Within HSE06 hybrid DFT, P3BrCl14 (space group #87) is found to have a calculated energy gap of 2.84 eV.
Within HSE06 hybrid DFT, Rb3Au2TlBi2 (space group #6) is found to have a calculated energy gap of 0.19 eV.
AcSb (space group #225) was studied in HSE06 hybrid DFT, where its calculated energy gap equals 0.10 eV.
Within GW (G0W0@r2SCAN), Te2SO7 (space group #31) is found to have a calculated energy gap of 5.20 eV.
Sr2PtO4 (space group Pbam) was studied in HSE06 hybrid DFT, where its calculated energy gap equals 2.50 eV.
Within r2SCAN+rVV10, W2MoTe2Se2S2 (space group #156) is found to have a calculated energy gap of 0.06 eV.
Within HSE06 hybrid DFT, Fr3(HSeO4)(SeO4) (space group #8) is found to have a calculated energy gap of 5.46 eV.
C26H34Br4Ru2 (space group P-1) was studied in HSE06 hybrid DFT, where its calculated energy gap equals 3.40 eV.
BaGaGe (space group #194) was studied in r2SCAN meta-GGA, where its calculated energy gap equals 0.00 eV.
LaAu3Ge2 (space group C2/m) was studied in r2SCAN meta-GGA, where its calculated energy gap equals 0.00 eV.
RbPuO(AsO4) (space group #15) was studied in r2SCAN meta-GGA, where its calculated energy gap equals 0.93 eV.
Tb (space group Im-3m) was studied in r2SCAN meta-GGA (remark: 4f levels left out), where its calculated energy gap equals 0.00 eV. When Tb (P63/mmc) is measured, the band gap is 0 eV (a metal, no gap).
MgH2Se2O8 (space group #14) was studied in r2SCAN meta-GGA, where its calculated energy gap equals 4.41 eV.
Within HSE06 hybrid DFT, CsBe2GaF8 (space group R-3m) is found to have a calculated energy gap of 8.38 eV.
Within HSE06 hybrid DFT, Nb3O7Cl (space group #62) is found to have a calculated energy gap of 3.35 eV.
BaLaS2 (space group #194) was studied in HSE06 hybrid DFT, where its calculated energy gap equals 0.00 eV.
Within r2SCAN meta-GGA, Ti3TaAl2N2 (space group #156) is found to have a calculated energy gap of 0.00 eV.
Within HSE06 hybrid DFT, LaBrCl (space group Cmcm) is found to have a calculated energy gap of 0.00 eV.
Within r2SCAN+rVV10, C34H26 (space group #2) is found to have a calculated energy gap of 2.39 eV.
Within HSE06 hybrid DFT, C4H12BN (space group #2) is found to have a calculated energy gap of 6.85 eV.
CsTaBr6 (cesium hexabromotantalate(V)) (space group #216) was studied in HSE06 hybrid DFT, where its calculated energy gap equals 2.86 eV.
BaInIrO6 (space group #149) was studied in r2SCAN meta-GGA, where its calculated energy gap equals 0.00 eV.
Within HSE06 hybrid DFT, Ba4TeSeI2 (space group #10) is found to have a calculated energy gap of 0.00 eV.
Within HSE06 hybrid DFT, Cu4ZnS4 (space group #121) is found to have a calculated energy gap of 0.00 eV.